r2SCAN predicts that a pair made of substitutional F on the O site and substitutional N on the O site (F_O–N_O) in A-type lanthanum oxide (charge -2, at a 6-fold site of O and a 4-fold site of O, C1 symmetry, atom: the defect's F, with 6 La, 5 O and 1 N as neighbours) has a highest single-atom vibrational wavenumber with all other atoms frozen of 227 cm-1, a second-highest vibrational wavenumber from the single-atom partial Hessian (all other atoms frozen) of 199 cm-1 and an Einstein wavenumber along the softest principal axis (all other atoms fixed) of 187 cm-1.